Calculated properties

Si(100)-(2×1):H surface (one H per dimer atom) after substitution of Cl for H at 3.4 sites/nm², recoil ejection of Cl from the surface, kick along the outward normal to the Cl atom, which has 1 Cl-Si bond to the surface and is outermost, 1.18 nm² cell at 0 K, one trajectory after a recoil of 5.028 eV by r2SCAN molecular dynamics => Cl restoring force (t = 10.18 fs) 2.63 eV/Å, Cl restoring force (t = 22.56 fs) 2.33 eV/Å, Cl restoring force (t = 37.96 fs) 1.81 eV/Å, Cl restoring force (t = 55.56 fs) 1.06 eV/Å, Cl restoring force (t = 79.76 fs) 0.42 eV/Å